Computed values

single-silanol-terminated (101) surface of α-cristobalite SiO2 with a hydroxyl density of 4.9 nm⁻², etch step (*O)SiF(CH3)2 + HF(g) → *OH + SiF2(CH3)2(g) (HF breaking the last Si-O back bond), A_cell = 1.63 nm² / transition-state theory on rev-vdW-DF2//r2SCAN+rVV10 (remark: r2SCAN+rVV10 missed its lab check on barriers) / log base 10 of the number of barrier crossings per second per open site from the gas at 25 °C and 1 Torr: -6.2 / log base 10 of the number of barrier crossings per second per open site from the gas at 250 °C and 1 Torr: -2.4 / log base 10 of the number of barrier crossings per second per open site from the gas at 600 °C and 1 Torr: -0.3 / log10 k (k in s⁻¹, reaction from the adsorbed state, 25 °C): -5.5 / log10 k (k in s⁻¹, reaction from the adsorbed state, 250 °C): 2.5 / log10 k (k in s⁻¹, reaction from the adsorbed state, 600 °C): 6.8